Computed values

## the intermediate in the aqueous oxidation of the Ge-Si bond of Ge(OH)2-Si on an edge of a ten-atom cage cut from silicon and capped with H, as on a (100) face, with Si elsewhere (a cluster model of SiGe) by HO2⁻, 3 further explicit waters, etchant at 1 mol/L, multistep oxidation; at this point: with the bond whole
B3LYP-D4/C-PCM results
Ge-Si distance (bond to the leaving group): 2.772 Å